Calculations on FeCo4Ni7 in P-1 with DFT (r2SCAN) yield a crystal density of 9.09 g/cm3, a decomposition energy ΔEd (compound minus competing phases) of 31 meV/atom, a cohesive energy per atom of 4.71 eV per atom and a density of states at the Fermi level of 0.79 per eV per atom. Calculations on ZrAuIn in F-43m with DFT (r2SCAN) yield a crystal density of 9.90 g/cm3, a decomposition energy ΔEd (compound minus competing phases) of -75 meV/atom and a cohesive energy per atom of 4.45 eV per atom. Calculations on Na2ZnGe in Cmcm with DFT (r2SCAN) yield a crystal density of 3.35 g/cm3, a decomposition energy ΔEd (compound minus competing phases) of -44 meV/atom, a cohesive energy per atom of 2.08 eV per atom and a density of states at the Fermi level of 0.06 per eV per atom. With DFT (r2SCAN), we obtain for BaPtI6 (barium platinum iodide) in C2/c a crystal density of 5.57 g/cm3, a decomposition energy ΔEd (compound minus competing phases) of -10 meV/atom and a cohesive energy per atom of 2.81 eV per atom. In the lab, Ca4O9P2 (P21) shows a density of 3.05 g/cm³ (monoclinic). With DFT (r2SCAN), we obtain for Ca4O9P2 in P2_1 a crystal density of 3.09 g/cm3, a decomposition energy ΔEd (compound minus competing phases) of 0 meV/atom and a cohesive energy per atom of 5.86 eV per atom. With r2SCAN+rVV10, we obtain for NaCl-type BiY a crystal density of 7.94 g/cm3, a decomposition energy ΔEd (compound minus competing phases) of -265 meV/atom, a cohesive energy per atom of 4.59 eV per atom and a density of states at the Fermi level of 0.11 per eV per atom. Calculations on Sc2GeSe in R-3m with DFT (r2SCAN) yield a crystal density of 4.80 g/cm3, a decomposition energy ΔEd (compound minus competing phases) of 1 meV/atom, a cohesive energy per atom of 5.04 eV per atom and a density of states at the Fermi level of 0.15 per eV per atom. Calculations on K5AgI4 (potassium silver iodide) in I4/mmm with DFT (r2SCAN) yield a crystal density of 3.05 g/cm3, a decomposition energy ΔEd (compound minus competing phases) of 50 meV/atom and a cohesive energy per atom of 2.53 eV per atom. Calculations on DyMn6GaGe5 (dysprosium manganese gallium germanide) in P-6m2 with DFT (r2SCAN) yield a crystal density of 7.74 g/cm3, a decomposition energy ΔEd (compound minus competing phases) of 38 meV/atom and a density of states at the Fermi level of 0.55 per eV per atom. Calculations on the Gd-Co-Al compound GdCoAl4 in Cmcm with DFT (r2SCAN) yield a crystal density of 5.23 g/cm3, a decomposition energy ΔEd (compound minus competing phases) of 29 meV/atom, a cohesive energy per atom of 4.33 eV per atom and a density of states at the Fermi level of 0.33 per eV per atom. Calculations on FeUO4 in Pca21 with r2SCAN+U yield a crystal density of 7.77 g/cm3 and a decomposition energy ΔEd (compound minus competing phases) of 67 meV/atom. Calculations on La8SnSb5 in I-4 with r2SCAN+rVV10 yield a crystal density of 6.68 g/cm3, a decomposition energy ΔEd (compound minus competing phases) of 1 meV/atom, a cohesive energy per atom of 4.91 eV per atom and a density of states at the Fermi level of 1.10 per eV per atom. With DFT (r2SCAN), we obtain for Ga2Si2O7 in C2/c a crystal density of 4.204 g/cm3, a decomposition energy ΔEd (compound minus competing phases) of 27 meV/atom and a cohesive energy per atom of 5.71 eV per atom. As measured, GeAs2Te4 (R-3m) has a density of 6.26 g/cm³ (trigonal, X-ray density). Calculations on GeAs2Te4 in R-3m with DFT (r2SCAN) yield a crystal density of 6.02 g/cm3 and a cohesive energy per atom of 2.65 eV per atom. Calculations on AlGa2AsSe3 in Cm with r2SCAN+rVV10 yield a crystal density of 4.71 g/cm3, a decomposition energy ΔEd (compound minus competing phases) of 28 meV/atom and a cohesive energy per atom of 3.70 eV per atom. Calculations on the Li-La-Bi compound LiLaBi2 in P4/nmm with DFT (r2SCAN) yield a crystal density of 8.13 g/cm3, a decomposition energy ΔEd (compound minus competing phases) of -17 meV/atom, a cohesive energy per atom of 3.42 eV per atom and a density of states at the Fermi level of 0.28 per eV per atom.